DFT results

When Fe2Pd5Au (Pbam) is calculated with r2SCAN, the density of states within about 0.4 eV of the Fermi level is 0.715 states/eV per atom, the spin polarisation near the Fermi level is -56.85 % and the largest spin moment on one atom is 3.593 μB.

We ran TM on Hf substituting for Co in hcp Co (P63/mmc) (1 in 36) and found that its density of states within about 0.4 eV of the Fermi level is 0.944 states/eV per atom, its spin polarisation near the Fermi level is -63.78 % and its largest spin moment on one atom is 1.713 μB.

When V substituting for Au in purple plague (AuAl2) (Fm-3m) (1 in 8) is calculated with r2SCAN, the density of states within about 0.4 eV of the Fermi level is 0.379 states/eV per atom.

We ran mBEEF on In4Ga2PAs5 (Pm) and found that its calculated widest gap near the Fermi level is 0.312 eV and its calculated gap between filled and empty levels is 0.312 eV.

We ran mBEEF on the (100) surface plane of RhNi (I41/amd) (t_film = 5.4 Å) (remark: doubtful: it includes the strain energy of another functional's geometry) and found that its surface energy is 2.21 J/m2.

When a substitutional In impurity at the Sc site (6-fold site) in Sc7Cl12 (R-3) (site fraction 1/14) is calculated with HSEsol, the density of states within about 0.4 eV of the Fermi level is 0.243 states/eV per atom.

We ran SevenNet-l3i5 (machine-learned potential) on a neutral Ge-on-Si antisite defect in SrZn2GeSi (I4mm) (supercell size: 25 atoms, reference: pure elements) and found that its defect formation energy is -0.17 eV.

When the (10-11) surface plane of AlB2-type YB2 (P6/mmm) (t_film = 11.4 Å) is calculated with LDA, the calculated band gap is 0.00 eV. In experiments on bulk YB2 (P6/mmm), the band gap is 0 eV (metallic, no gap).

When a neutral B-on-Co antisite in MgScCo4B4 (P4/mmm) (40-atom cell) is calculated with LDA, the density of states within about 0.4 eV of the Fermi level is 0.467 states/eV per atom.

We ran r2SCAN on the (10-10) surface of TaCo3 (P63/mmc) (8.8 Å film) and found that its work function is 4.51 eV.

We ran PBEsol on TiMoAlC (P63mc) and found that its bulk modulus is 177 GPa.

We ran SOGGA11 on a substitutional Sn impurity at the Ga site in AgCu2GaS4 (I-42m) (site fraction 1/4) (remark: doubtful: it includes the strain energy of another functional's geometry) and found that its substitution energy is 0.16 eV.

When W6Mo3Cr3C2N10 (Cm) is calculated with PET-OMat-S (machine-learned potential), the shear modulus (Hill average) is 204.5 GPa, the Young's modulus (Hill average) is 512.8 GPa, the highest zone-centre vibration of the computed cell is 660.8 cm⁻¹, the energy of mixing from W2MoCrN4 and W2MoCrC4 in the P-62m structure is -15.47 meV/atom, the Poisson's ratio (Hill average) is 0.254 and the longitudinal speed of sound in a polycrystal is 7.145 km/s.

We ran AM05 on Y3Sc2GaSe6 (Cm) and found that its energy of formation is -1.58 eV/atom.

When a two-dimensional (2D) nanosheet of ordered ZrSnS3.5Se0.5 (Pm) (2-layer-thick film) is calculated with HSE12, the calculated smallest direct gap is 1.371 eV.

When a neutral B-on-Ni antisite defect in Hf3Rh3Ni2B (P-62m) (supercell size: 27 atoms, reference: pure elements) is calculated with PET-OMat-S (machine-learned potential), the defect formation energy is 0.59 eV.

When a substitutional Pd impurity at the Al site in AlB2 (P6/mmm) (site fraction 1/24) is calculated with r2SCAN (remark: doubtful), the substitution energy is 0.56 eV.

When the (110) surface plane of SrPt2In2 (C2/m) (t_film = 12.1 Å) is calculated with PBEsol, the density of states within about 0.2 eV of the Fermi level is 0.514 states/eV per atom.

We ran PBEsol on a substitutional Br impurity at the N site in MnN (Fm-3m) (site fraction 1/16) (remark: not the ground state) and found that its density of states within about 0.4 eV of the Fermi level is 0.707 states/eV per atom, its spin polarisation near the Fermi level is -0.89 %, its net spin moment of the cell is 42.66 μB and its largest spin moment on one atom is 2.694 μB.

We ran r2SCAN on the (001) surface plane of GaTaO4 (C2/m) (t_film = 6.4 Å) and found that its surface energy is 0.56 J/m2.

When Sb substituting for Te in Pb4Se3Te (Cmmm) (1 in 4) is calculated with r2SCAN, the lattice constant a is 8.853 Å, the lattice constant b is 12.54 Å, the lattice constant c is 4.405 Å, the mean distance from the doped site to its 6 nearest neighbours is 3.123 Å and the change in volume per atom is -0.761 %.

When a substitutional As impurity at the Se site (2-fold site) in a sheet of SbGaSe2Te (site fraction 1/8) is calculated with LDA (remark: doubtful: it includes the strain energy of another functional's geometry), the substitution energy is 1.21 eV.

We ran HSE06 on the (100) surface plane of ordered Cs0.5Rb0.5BiS2 (C2) (t_film = 15.7 Å) and found that its electron affinity is 2.43 eV.

We ran r2SCAN+D3(BJ) on a substitutional Bi impurity at the vanadium site (next to 6 Se) in Hf3V2Se9Te (P3m1) (site fraction 1/6) and found that its substitution energy is 1.52 eV.

We ran r2SCAN on the (010) surface plane of W2MoVO8 (Cmm2) (t_film = 10.2 Å) and found that its density of states within about 0.2 eV of the Fermi level is 0.246 states/eV per atom, its spin polarisation near the Fermi level is -0.04 % and its largest spin moment on one atom is 1.492 μB.

We ran SevenNet-l3i5 (machine-learned potential) on Y5IrZn4 (P4/mmm) and found that its bulk modulus is 69 GPa.

We ran LDA on a substitutional Ga impurity at the Cd site in double perovskite Ba2CdWO6 (site fraction 1/4) (remark: doubtful: it includes the strain energy of another functional's geometry) and found that its substitution energy is 0.00 eV.

We ran HSE06 on a substitutional Tl impurity at the In site in Mg7In2Ga2 (C2/m) (site fraction 1/6) (remark: doubtful: it includes the strain energy of another functional's geometry) and found that its substitution energy is 0.16 eV.

When V8Au (I4/mmm) is calculated with HSE06 (remark: doubtful: it includes the strain energy of another functional's geometry), the energy of formation is -0.07 eV/atom.

We ran LDA on a substitutional Pb impurity at the Mg site in MgZnGaAl2 (I4mm) (site fraction 1/5) (remark: doubtful: it includes the strain energy of another functional's geometry) and found that its substitution energy is 0.71 eV.

When the (0001) surface plane of VNi3 (P63/mmc) (t_film = 8.2 Å) is calculated with vdW-DF-cx, the work function is 4.81 eV.

When the neutral O interstitial in ordered In0.5Ga0.5S0.5Se0.5 (C2/m) (supercell size: 24 atoms, reference: pure elements) is calculated with r2SCAN+D3(BJ)-ATM, the defect formation energy is -1.16 eV.